Simulation summary

hexagonal CuAuSb3 [P-6c2] by r2SCAN => heat of formation 0.1 eV per atom
orthorhombic SrSn5 [Immm] by r2SCAN => plasma frequency 5.98 eV, rms Fermi velocity ⟨v_F²⟩^(1/2) 9.94 ×10⁵ m/s, λ × ρ_0 15.1 ×10⁻¹⁶ Ω m², lowest plasma frequency ω_p 3.81 eV, highest plasma frequency ω_p in any direction 6.94 eV, ρλ along the most favorable axis 11.6 ×10⁻¹⁶ Ω m²
trigonal Rb6HgO2 [P-31m] by r²SCAN+rVV10 => Rb 4p electron count per atom (filled states) 6.0, occupied Rb 4p band center relative to the Fermi level -12.22 eV, Hg 5d electron count per atom (filled states) 10, occupied Hg 5d band center relative to the Fermi level -7.79 eV, O 2p electron count per atom (filled states) 5.3, occupied O 2p band center relative to the Fermi level -1.41 eV
tetragonal CrMn2GeN [I4/mcm] by r2SCAN => total magnetic moment per atom 0.0 Bohr magnetons per atom
tetragonal Nb5Si2As [I4/mcm] by r2SCAN => elastic tensor component C11 377 GPa, elastic tensor component C12 112 GPa, elastic tensor component C13 126 GPa, elastic tensor component C33 330 GPa, elastic tensor component C44 128 GPa, elastic tensor component C66 113 GPa
CeHCl5 [C2/c] by r²SCAN+rVV10 => m*_e (∥ layers) 43 m0, DOS effective mass m_d* of the conduction band 45 m0, 300 K effective density of conduction-band states N_C 7.5e+21 cm^-3, energy separation to the next conduction band 0.00 eV, hole eff. mass 5.9 m0, in-plane effective mass of holes 4.9 m0
orthorhombic Y2Zn3 [Immm] by r2SCAN => heat of formation -0.3 eV per atom
hexagonal Sc3PdPt2In3 [P-62m] by r2SCAN => Sc 3d electron count per atom (filled states) 1.8, occupied Sc 3d band center relative to the Fermi level -2.15 eV, Pd 4d electron count per atom (filled states) 9.3, occupied Pd 4d band center relative to the Fermi level -3.47 eV, Pt 5d electron count per atom (filled states) 9.0, occupied Pt 5d band center relative to the Fermi level -3.44 eV
Zn2GaSn [I-42d] by r2SCAN => plasma frequency 6.29 eV, rms Fermi velocity ⟨v_F²⟩^(1/2) 9.95 ×10⁵ m/s, λ × ρ_0 13.6 ×10⁻¹⁶ Ω m², lowest plasma frequency ω_p 3.03 eV, highest plasma frequency ω_p in any direction 7.39 eV, ρλ along the most favorable axis 10.0 ×10⁻¹⁶ Ω m²
rhombohedral MnCr3Te8 [R-3m] by r²SCAN+rVV10 => Te 5p electron count per atom (filled states) 4.3, occupied Te 5p band center relative to the Fermi level -2.49 eV
monoclinic Li3Cr2PuS6 [C2/m] by r2SCAN => E_hull 42 meV/atom, cohesive energy of the solid 4.19 eV per atom, crystallographic density D_x 4.42 g/cm³, formation energy with SOC -1.458 eV per atom
orthorhombic PtAu2In6 [Immm] by r2SCAN => In 5p electron count per atom (filled states) 2.0, occupied In 5p band center relative to the Fermi level -3.60 eV
Hf4IrCu [Cmmm] by r2SCAN => σ_abs/V for a small spherical nanoparticle in water at λ = 400–700 nm 14 μm²/μm³, σ_abs/V for a small spherical nanoparticle in water at λ = 700–1350 nm 4.7 μm²/μm³
trigonal ordered MoTe1.5S0.5 [P3m1] by r²SCAN+rVV10 => heat of formation -0.4 eV per atom
Rb3NaV2O7 [C2/m] by r2SCAN => incompressibility 35 GPa
orthorhombic Na2YWO4(PO4) [Ibca] by r²SCAN shifted to the HSE06 gap => long-wavelength refractive index 1.70, electronic part of the relative permittivity (ε_el) 2.89, index of refraction at 589 nm 1.72, birefringence in the long-wavelength limit 0.041, birefringence (λ = 589 nm) 0.043, Abbe's number 47
LaYAu2Ga2 [P-3m1] by r2SCAN => reflectance at a wavelength of 450 nm 42 %, reflectance at a wavelength of 550 nm 49 %, reflectance at a wavelength of 633 nm 53 %, reflectance at a wavelength of 650 nm 52 %
triclinic C20H18CdN2O10 [P-1] by r²SCAN+rVV10 => EFG V_zz (N) 2.01 ×10²¹ V/m², electric field gradient asymmetry η at the nitrogen nucleus 0.45, magnitude of e²qQ/h at the N site 0.993 MHz, highest nuclear quadrupole resonance frequency of nitrogen 0.858 MHz, EFG V_zz (Cd) -6.93 ×10²¹ V/m², electric field gradient asymmetry η at the cadmium nucleus 0.30
monoclinic Mo2Pd3Pt4 [C2/m] by r2SCAN => elastic tensor component C11 413 GPa, elastic tensor component C12 216 GPa, elastic tensor component C13 168 GPa, elastic tensor component C22 368 GPa, elastic tensor component C23 208 GPa, elastic tensor component C33 383 GPa
orthorhombic Pd2PtAg [Cmmm] by r2SCAN => NN Ag–Ag separation 2.77 angstrom, NN Pd–Pd separation 2.77 angstrom, NN Pt–Pt separation 2.77 angstrom
monoclinic Ca2Ru2Ge2C [C2/m] by r2SCAN => reflectance at a wavelength of 450 nm 47 %, reflectance at a wavelength of 550 nm 43 %, reflectance at a wavelength of 633 nm 43 %, reflectance at a wavelength of 650 nm 43 %
Sc2Ir3PtSi4 [P-4m2] by r2SCAN => bare intraband plasma frequency ħω_p 3.93 eV, smallest principal Drude plasma energy ħω_p 2.41 eV, energy of the lowest plasmon mode 21.11 eV, −ε_1/ε_2 at 633 nm 0.28, total solar absorptance of an opaque surface 44 %, visible light transmittance of a 10 nm film 34 %
tetragonal Sc8Ag [I4/mmm] by r2SCAN => plasma frequency 2.17 eV, rms Fermi velocity ⟨v_F²⟩^(1/2) 2.09 ×10⁵ m/s, λ × ρ_0 23.2 ×10⁻¹⁶ Ω m², lowest plasma frequency ω_p 1.50 eV, highest plasma frequency ω_p in any direction 3.11 eV, ρλ along the most favorable axis 11.4 ×10⁻¹⁶ Ω m²
Nb4GaC2S [P-6m2] by r2SCAN => real part ε_1 of the complex permittivity for 633 nm light -1.4, imaginary part of the dielectric function at 633 nm 15
orthorhombic BaNi2Al5 [Immm] by r2SCAN => elastic tensor component C44 48.6 GPa, elastic tensor component C55 56.9 GPa, elastic tensor component C66 79.5 GPa
monoclinic Na2Mn2CrO6 [C2] by r²SCAN+U => EFG V_zz (Cr) -1.21 ×10²¹ V/m², electric field gradient asymmetry η at the chromium nucleus 0.99, magnitude of e²qQ/h at the Cr site 4.37 MHz, highest nuclear quadrupole resonance frequency of chromium 2.51 MHz
orthorhombic TaFeNiIr [Pmmm] by r2SCAN => Ir 5d electron count per atom (filled states) 8.0, occupied Ir 5d band center relative to the Fermi level -3.79 eV
tetragonal LaCu2GeSi [I4mm] by r2SCAN => ρλ along the worst axis 16.6 ×10⁻¹⁶ Ω m²
monoclinic La2Pd3Sn2 [C2/m] by r2SCAN => D(E_F) with spin-orbit interaction 0.39 per eV per atom
trigonal CaPdIO6 [P-31c] by r2SCAN => E_hull 29 meV/atom, cohesive energy of the solid 3.82 eV per atom, crystallographic density D_x 5.17 g/cm³, formation energy with SOC -1.092 eV per atom
Hf3Ni4As4 [Pm] by r2SCAN => D(E_F) with spin-orbit interaction 0.14 per eV per atom
triclinic CuMn3Cr2(PO4)6 [P1] by r²SCAN+U => mean Bader basin volume V_Bader of Cu 8.9 Å³, mean Bader basin volume V_Bader of Mn 7.3 Å³, mean Bader basin volume V_Bader of Cr 8.7 Å³, mean Bader basin volume V_Bader of P 2.8 Å³, mean Bader basin volume V_Bader of O 14.5 Å³